First-principles data

Cr₂Ti₂HfN₅ (R3m, No. 160), on the lattice of HfTi2Mo2N5 / PBEsol / net magnetic moment μ: 0.45 Bohr magnetons per atom
Hf2CrPt (P4/mmm) / r²SCAN+SOC / net magnetic moment μ: 0.19 Bohr magnetons per atom
Mn2Co3Si (P63/mmc) / PBEsol / net magnetic moment μ: 1.52 Bohr magnetons per atom
FeRh₅ (P4/mmm, No. 123), at 15 GPa / optB88-vdW (remark: not the ground state) / net magnetic moment μ: 0.35 Bohr magnetons per atom
Ir₃MnO₈ (R3̄m, No. 166), +2% uniaxial strain along [11-20], other dimensions held / rev-vdW-DF2+SOC / net magnetic moment μ: 0.20 Bohr magnetons per atom
CoAl₂Ru₂ (R3m, No. 160), on the lattice of Ru2Rh2Co / PBEsol / net magnetic moment μ: 0.14 Bohr magnetons per atom
NiCo₁₀Fe (Pmm2, No. 25), at 15 GPa / HSEsol / net magnetic moment μ: 1.81 Bohr magnetons per atom
Ru₅Co₃Ni₂ (Amm2, No. 38), Amm2 order with 60% unlike pairs / r2SCAN / net magnetic moment μ: 0.74 Bohr magnetons per atom
CuMoO₄ (Cmmm, No. 65) / r²SCAN-L / net magnetic moment μ: 0.15 Bohr magnetons per atom
IrFePt₆ (P3̄m1, No. 164) / BEEF-vdW / net magnetic moment μ: 0.63 Bohr magnetons per atom
Cu₂Ni₃Co₃ (Pmn2₁, No. 31), +2.25% shear strain between [010] and [100] / PBEsol / net magnetic moment μ: 0.82 Bohr magnetons per atom
MnFe4 (C2/m), +3.6% biaxial strain in the (001) plane / PBEsol / net magnetic moment μ: 1.91 Bohr magnetons per atom